SrLaNi2N2(102) surface (P-4m2, #115) was studied in r2SCAN, where its surface formation energy equals 1.23 J/m^2.
Within r2SCAN, AcMgSi(10-12) surface (P6_3/mmc, #194) is found to have a surface formation energy of 0.83 J/m^2.
Within r2SCAN+rVV10, ZrRhZn(130) surface (Cmcm, #63) is found to have a surface formation energy of 1.88 J/m^2.
Within r2SCAN, BaV2As2(001) surface (I4/mmm, #139) is found to have a surface formation energy of 0.71 J/m^2.
The (210) surface of Ba2PdBi (Fm-3m) was studied in r2SCAN+rVV10, where its surface formation energy equals 0.52 J/m^2.
Within PBE, NiCuBe2(331) surface (Fm-3m, #225) (spin polarisation off) is found to have a surface formation energy of 2.13 J/m^2.
Within r2SCAN+rVV10, L12 ScAl3(221) surface is found to have a surface formation energy of 1.67 J/m^2.
Within r2SCAN, the (210) surface of CsCl-type IrGa (Pm-3m) is found to have a surface formation energy of 1.42 J/m^2.
simple cubic As(221) surface was studied in r2SCAN, where its surface formation energy equals 0.26 J/m^2.
BaAuBi(110) surface (F-43m, #216) was studied in PBE, where its surface formation energy equals 0.33 J/m^2.
The (111) surface of CdI (C2/m) was studied in r2SCAN+D4, where its surface formation energy equals 0.15 J/m^2.
Within PBE, the (221) surface of AuCu3-type ThSn3 (Pm-3m) is found to have a surface formation energy of 0.69 J/m^2.
LiOH(001) surface (P4/nmm, #129) was studied in r2SCAN+rVV10, where its surface formation energy equals 0.17 J/m^2.
Within r2SCAN, the (107) surface of Mg3Pd2Au2 (I4/mmm) is found to have a surface formation energy of 1.12 J/m^2.
Within r2SCAN, AcPdN(001) surface (P4_2/mmc, #131) (another cut of the same face) is found to have a surface formation energy of 1.56 J/m^2.
LaIr(210) surface (Pm-3m, #221) was studied in PBE, where its surface formation energy equals 0.83 J/m^2.